DFT results

When Mg4Al3GaS10 in Cm, monoclinic is calculated with HSE06+D3(BJ) (remark: doubtful: it includes the strain energy of another functional's geometry), the energy relative to the composition-weighted average of Mg2Ga2S5 and Mg2Al2S5 in their P-3m1 forms is 0.064 meV/atom.
We ran GGA-PBEsol on PtSeTe in P21/m, monoclinic and found that its shortest nearest-neighbor distance is 2.545 angstrom.
We ran r²SCAN on a Ti_{Bi} center in Na2TaBiO6 in R3, rhombohedral (1 in 4) and found that its lattice constant a is 5.540 angstrom, its unit-cell parameter c is 13.73 angstrom, its average of the 6 shortest interatomic distances from the doping site is 1.964 angstrom and its change in average atomic volume is -1.735 %.
When a P_{B} center (7-fold site) in NiB4 in R-3m, rhombohedral (1 in 52) is calculated with AM05, the mean density of states in a window of roughly ±0.4 eV centred on EF is 0.183 states/eV per atom.
We ran GGA-PBEsol on the (100) surface of SrIn8 in I4/mmm, tetragonal (9.8 Å film) (remark: doubtful: the cells may differ in a second way, such as a distortion that only some of them made, so their differences needn't come from the stated change) and found that its mean density of states in a window of roughly ±0.2 eV centred on EF is 0.502 states/eV per atom.
We ran GGA-PBEsol on Co5GaBC in Imm2, orthorhombic and found that its VRH Poisson's ratio is 0.317, its longitudinal sound speed in the polycrystalline material is 6.682 km s⁻¹, its polycrystalline transverse sound velocity is 3.457 km s⁻¹ and its Debye temperature from elastic wave velocities is 545.4 K.
We ran HSE06 on Be2Zn5Hg3Te10 in Pm, monoclinic and found that its strong-absorption edge at α = 10 × 10⁴ cm⁻¹ is 2.434 eV, its reflectivity at 589 nm is 29.69 %, its refractive index at 589 nm is 3.383, its extinction coefficient κ (λ = 589 nm) is 0.188, its refractive index at 193 nm is 1.923 and its extinction coefficient κ (λ = 193 nm) is 2.292.
When CaPd3Al2 in P6/mmm, hexagonal is calculated with GGA-PBEsol, the GH is 59.99 GPa, the E_Hill is 153.9 GPa, the elastic constant C11 is 188.0 GPa, the elastic constant C12 is 62.87 GPa, the elastic constant C13 is 86.36 GPa and the elastic constant C33 is 224.7 GPa.
We ran GGA-PBEsol on the (100) surface of TiAl2 in Pmmn (6.2 Å film) and found that its workfunction is 3.8 eV.
We ran GGA-PBEsol on an As_{P} center in Sr3MgP in Pm-3m, cubic (1 in 8) and found that its substitution energy is 0.1 eV.
We ran PET-MAD-S 1.6+D3(BJ) (machine-learned potential) on KNaCu2S2 in Imm2, orthorhombic and found that its volume is 19 A^3/atom.
When the (110) surface of Ca4YSe5 in I4/m, tetragonal (13.0 Å film) is calculated with LDA (remark: doubtful: it includes the strain energy of another functional's geometry), the γ_surf is 0.8 J m-2.
We ran HSE06 on a (110)-oriented film of V2MoPd (about 11 Å thick, with Zn for the outermost Pd) and found that its theoretical E_gap is 0.0 eV.
When a Se_{I} center (next to 1 Bi, 4 I, 4 O and 4 Y) in a sheet of YBiO2I2 (1 in 8) is calculated with HISS (remark: doubtful), the ionisation energy is 7.2 eV.
We ran HSE06 on a W_{Ga} center in cubic gallium phosphide (1 in 16) (remark: doubtful: it includes the strain energy of another functional's geometry) and found that its substitution energy is 3.5 eV.
When a (001)-oriented film of Ba2PdGa2 (about 11 Å thick (on the ordered crystal's own axes), with Al for the outermost Ga) is calculated with GGA-PBEsol, the workfunction is 2.6 eV.
We ran r²SCAN on the (001) surface of V2Pt in Fmmm, orthorhombic (11.7 Å film) and found that its average nearest-neighbor distance is 2.653 angstrom, its separation of the film's two opposite outermost atomic planes is 9.830 angstrom and its shortest nearest-neighbor distance is 2.653 angstrom.
When a Tl_{In} center in InGeI3 in Cmcm, orthorhombic (1 in 6) is calculated with HSE06, the theoretical widest band gap in the vicinity of the Fermi level is 2.320 eV and the theoretical energy of the lowest unoccupied state relative to the highest occupied state is 2.320 eV.
We ran PBE0 on Sb substituting for B in AgBC4N4 in P-43m (1 in 4) and found that its theoretical widest band gap in the vicinity of the Fermi level is 5.269 eV and its theoretical energy of the lowest unoccupied state relative to the highest occupied state is 5.269 eV.
We ran GGA-PBEsol on a Sn_{Ga} center in CrPt6Ga in P4/mmm, tetragonal (1 in 4) and found that its mean density of states in a window of roughly ±0.4 eV centred on EF is 0.916 states/eV per atom, its spin polarization near EF is 45.95 %, its total magnetic moment per cell is 10.01 μ_B and its maximum local spin moment is 2.604 μ_B.
When a Va_{P}× center in AsP3 in R3, rhombohedral (36-atom cell, As-rich) is calculated with HSE06 (remark: doubtful: it includes the strain energy of another functional's geometry), the formation enthalpy is 2.2 eV.
When the (10-10) surface of MgCu2In in P63/mmc, hexagonal (11.3 Å film) is calculated with HSE06 (remark: doubtful: it includes the strain energy of another functional's geometry), the γ_surf is 1.3 J m-2.
When La3ZnIn2 in P-3m1, trigonal is calculated with r²SCAN, the mean density of states in a window of roughly ±0.4 eV centred on EF is 0.799 states/eV per atom.
We ran HSEsol+SOC on the (101) surface of Ti4IrRh in P4/mmm, tetragonal (5.8 Å film) and found that its theoretical E_gap is 0.0 eV.